Simulation summary

LiZrHTeO6 [P1] by r2SCAN+rVV10 => magnetic moment 0.00 μB per atom
KPdCrF₆ [No. 216], element: Pd by PBEsol+U+V (U and V by linear response) => largest moment of an atom by PBEsol+U+V 2.46 μB
Mn₅Ni₅H [No. 12] by r2SCAN meta-GGA => formation energy -0.24 eV per atom
ScZrAl4 [F-43m] by r2SCAN meta-GGA => magnetic moment 0.00 μB per atom